DFT results

With SCAN+rVV10, we obtain for a lead-for-silver substitution in CsAgO (No. 139) (substitution level 1/12) a net magnetic moment of the simulation cell (spin only) of 1 μ_B and a maximum local spin moment of 0.211 μ_B.
Calculations on a neutral vacancy on the hafnium sublattice (site 1 of 2) in a sheet of Hf3PtS8 (cell size N_atoms = 36) with LDA (remark: doubtful: the moment doesn't fit the electron count, so bands are partly filled on this k-mesh) yield a net magnetic moment of the simulation cell (spin only) of 2.753 μ_B and a maximum local spin moment of 0.392 μ_B.
Calculations on a niobium-for-zinc substitution in 2H-zinc monosulfide (substitution level 1/18) with PBEsol yield a net magnetic moment of the simulation cell (spin only) of 2.926 μ_B and a maximum local spin moment of 1.501 μ_B.
Calculations on a strontium-for-yttrium substitution in Ba2YB2O6Cl (No. 11) (substitution level 1/4) with PBEsol (remark: doubtful: the moment doesn't fit the electron count, so bands are partly filled on this k-mesh) yield a net magnetic moment of the simulation cell (spin only) of 0.744 μ_B and a maximum local spin moment of 0.055 μ_B.